## PrMg6Si2 (space group P4/mmm), (112) surface
r2SCAN results
adsorption energy of whole NH3 in r2SCAN: -0.91 eV

## Au4Tl3Sn4 intermetallic (space group No. 71), (0 0 1) surface
r2SCAN results
adsorption energy of whole NH3 in r2SCAN: -0.41 eV